First-principles data

monoclinic Au2Ir2RhZr (C2/m, No. 12)
functional: DFT-r2SCAN
enthalpy of formation: -0.45 eV atom⁻¹